Relaxed structures from a DFT study of the etch step CF4(g) → CF2 (on 1 Al) + 2 F (each on 1 Al) (CF4 breaking its C-F bond) on bare Al(111)

They can include metastable forms and reference structures, such as a clean host or a free molecule. Learned potentials proposed many of the starting structures, and made any amorphous part.

A slab (Al64CF4), relaxed in r2SCAN+rVV10 with the first 32 atoms held:
69
Lattice="11.281 0 0 -5.6405 9.7696 0 0 0 27.5" pbc="T T F"
Al 0 1.628 6
Al 2.82 1.628 6
Al 5.641 1.628 6
Al 8.461 1.628 6
Al -1.41 4.071 6
Al 1.41 4.071 6
Al 4.23 4.071 6
Al 7.051 4.071 6
Al -2.82 6.513 6
Al 0 6.513 6
Al 2.82 6.513 6
Al 5.641 6.513 6
Al -4.23 8.956 6
Al -1.41 8.956 6
Al 1.41 8.956 6
Al 4.23 8.956 6
Al 1.41 0.814 8.303
Al 4.23 0.814 8.303
Al 7.051 0.814 8.303
Al 9.871 0.814 8.303
Al 0 3.257 8.303
Al 2.82 3.257 8.303
Al 5.64 3.257 8.303
Al 8.461 3.257 8.303
Al -1.41 5.699 8.303
Al 1.41 5.699 8.303
Al 4.23 5.699 8.303
Al 7.051 5.699 8.303
Al -2.82 8.141 8.303
Al 0 8.141 8.303
Al 2.82 8.141 8.303
Al 5.641 8.141 8.303
Al 0 0 10.589
Al 2.819 0.001 10.588
Al 5.641 0.002 10.586
Al 8.462 0.001 10.589
Al -1.41 2.442 10.589
Al 1.411 2.441 10.587
Al 4.231 2.443 10.588
Al 7.051 2.443 10.589
Al -2.821 4.884 10.587
Al 0 4.882 10.581
Al 2.822 4.884 10.587
Al 5.641 4.885 10.588
Al -4.232 7.328 10.588
Al -1.412 7.329 10.58
Al 1.413 7.329 10.582
Al 4.231 7.327 10.588
Al 0 1.628 12.906
Al 2.821 1.628 12.905
Al 5.641 1.628 12.907
Al 8.461 1.629 12.906
Al -1.408 4.072 12.902
Al 1.411 4.07 12.899
Al 4.231 4.07 12.906
Al 7.052 4.071 12.906
Al -2.82 6.514 12.899
Al 0.001 6.514 12.879
Al 2.819 6.513 12.903
Al 5.64 6.513 12.905
Al -4.231 8.956 12.906
Al -1.411 8.956 12.898
Al 1.41 8.955 12.903
Al 4.23 8.956 12.906
F 0.372 5.471 16.444
F -0.47 7.463 16.408
F -1.768 5.743 16.598
C -0.588 6.248 16.923
F -0.484 6.315 18.24
